Simulation summary

| formula | symmetry | system | method | electron mobility μ⊥ (perpendicular to the strained plane, T = 300 K) [cm² V⁻¹ s⁻¹] | hole mobility μh normal to the plane of strain at 300 K [cm² V⁻¹ s⁻¹] |
|---|---|---|---|---|---|
| ScInN2 | P4/nmm | (001)-plane biaxial strain: -0.75% | PBEsol on HSE06 bands + SOC | 0.001 | 0.340 |